DFT results

formula & symmetry & system & theory & remark & result \\
\hline
amorphous mixed oxide of indium, gallium and zinc in the atomic proportions 1:4:1 & - & O atom (bonded to 1 In, 1 Ga and 1 Zn; to 1 In, 2 Ga and 1 Zn without the defect; 3.81 Å from the defect) at interstitial H (charge -1; as a hydroxyl; nearest metals Ga at 2.5 Å, Ga at 2.6 Å, In at 2.8 Å, Ga at 2.8 Å and Ga at 3.6 Å) & DFT-r2SCAN & not checked against measurements; a learned potential made the glass; metals trap two of the electrons, and in HSE06 such forms are almost never as stable as charge +1; without the cell's charged background, about 0.2 eV higher per unit of positive charge; with the core hole its sign may differ & initial-state chemical shift of the O 1s binding energy from its mean in the defect-free film -0.41 eV; initial-state ΔBE(O 1s) vs. the same atom without the defect -0.37 eV \\
CuCl(110) & - & reaction Cu* + Cl* + NMe3(g) → Cu vacancy + CuCl(NMe3)(g) at a top Cu atom (originally bonded to 3 Cl), 1.60 nm² cell & ωB97M-V//r²SCAN+rVV10 & not checked against measurements; the whole slab distorted, so it may not be the real surface & energy change of the overall reaction per etched atom 0.88 eV \\
first intermediate in the aqueous cleavage of the Si-O bond of Si(OSiH3)2F-OSiH3 (a cluster model of SiO2) by NH2OH (by its O) & - & 3 further explicit waters, etchant at 1 mol/L, associative path; at this point: adduct & B3LYP-D4/C-PCM & - & d(Si–O) for the bond to the leaving group 1.656 Å \\
cubic diamond (C) & - & v$_{\mathrm{C}}$-mediated Se$_{\mathrm{C}}$ diffusion, path: the lowest for long-range travel, charge 0 & DFT-r2SCAN & depends on the cell's size; a rival form or path lies close; this method missed its lab check & energy barrier to migration with the cell volume changed hydrostatically by -1.5% 8.979 eV; energy barrier to migration with the cell volume changed hydrostatically by +1.5% 8.587 eV; E$_m$ at -2% biaxial (001) in-plane strain, most favourable orientation 8.639 eV; E$_m$ at +2% biaxial (001) in-plane strain, most favourable orientation 7.836 eV; migration energy at -1% strain under uniaxial stress along [110], most favorable orientation 8.690 eV; migration energy at +1% strain under uniaxial stress along [110], most favorable orientation 8.635 eV \\
Ru & P6$_3$/mmc, hexagonal & complex of an interstitial C atom and a substitutional S_Ru defect, 96-site supercell, 3.68 Å apart, sharing no host neighbours, C beside 6 Ru & PBEsol on rescaled r²SCAN geometries & not checked against measurements; the interaction reaches far, so further shells and periodic images may matter & pair binding energy (positive when binding is favorable) 0.191 eV \\
near-interface O vacancy in GeO$_2$/Ge(111) & - & 1.4 Å into the amorphous GeO2 from interface 1, at a site bonded to 2 Ge & DFT-HSE06 & one site in one model; shallow levels aren't counted & defect charge stable across the Ge bandgap 0.00 e \\
Si(110) surface with each topmost Si atom bonded to one H atom & - & etch step (*Si)(*SiH)2Si• + CH3F(g) → (*Si)(*SiH)2SiF + CH3(g) (the dangling bond taking F from CH3F), 1.25 nm² cell & r²SCAN+rVV10 & - & Si-F distance at the transition state (a bond that the reaction forms) 2.03 Å; fluorine–carbon separation in the transition state for the bond that breaks 1.67 Å; lower bound on the wavenumber of the unstable (imaginary) mode at the TS 719 cm^-1 \\
MgO & Fm-3m & B on Mg's site next to F on O's site, charge +2 & DFT-r2SCAN & - & q$_{Bader}$(O) averaged over 2 atoms 1.8 Å from the defect center -1.66 e; q$_{Bader}$(Mg) averaged over 2 atoms 2.3 Å from the defect center 1.67 e; Bader charge on a single O atom at 2.6 Å from the defect centre -1.66 e; q$_{Bader}$(Mg) averaged over 2 atoms 2.7 Å from the defect center 1.67 e; Bader charge on a single Mg atom at 2.9 Å from the defect centre 1.66 e; Bader charge on a single Mg atom at 3.5 Å from the defect centre 1.67 e \\